1. Tl2Ga2S3Te, two-dimensional structure: DFT (PBE) (remark: doubtful) mean Tl-site bond distance (CN = 4) 2.741 Å